Calculations on a surface Hf atom (bonded to 6 O, and to O of the adsorbate; 1.9 Å below the adsorbate-free surface's top heavy atom; one of 2 alike) beside intact adsorbed MeSO3H on hydroxyl-covered monoclinic HfO$_2$(-111) with OH densities of 2.3 nm⁻² (terminal) and 2.3 nm⁻² (bridging) (adsorbed at an areal density of 0.76/nm²) with HSE06 ΔSCF on r2SCAN+rVV10 geometries (remark: its lab check passed, but had no case like this; its calibration, in a metal, may not carry over; at best metastable, as a reacted form is lower; less sure for a transition metal in a compound) yield a Hf 4f7/2 core-electron binding energy (CEBE) from the adsorbate-free substrate's vacuum level on a scale anchored to one measured line of 21.55 eV.
Calculations on a Hf atom (in C6H20GeHfN3O3; bonded to 3 N and O, and to O of the surface) of the adsorbed product of the step Ge-O-H* + Hf(NMe2)4 → Ge-O-Hf(NMe2)3* + HNMe2 (earlier: GeCl4 binds at O-H and loses Cl as HCl, then H2O replaces the grafted group's Cl with OH, releasing HCl (three times)) on α-cristobalite SiO$_2$(101) slab with single (Q3) silanols at a coverage of 4.9 nm⁻² (adsorbed at an areal density of 0.61/nm²) with HSE06 ΔSCF on r2SCAN+rVV10 geometries (remark: its lab check passed, but had no case like this; its calibration, in a metal, may not carry over; the product may have lower forms; less sure for a transition metal in a compound) yield a Hf 4f7/2 core-electron binding energy (CEBE) from the adsorbate-free substrate's vacuum level on a scale anchored to one measured line of 20.82 eV.